Computed values

Q: What does PBE+D3(BJ) give for monoclinic Nb2Br7Cl in No. 8?
A: The shear modulus (VRH average) is 8.64 GPa, the VRH Young's modulus is 21.93 GPa, the maximum zone-centre vibrational frequency of the computational cell is 290.8 1/cm and the energy of mixing ΔE_mix (reference states: NbCl4 and NbBr4, both in space group C2/m) is 5.981 meV atom⁻¹.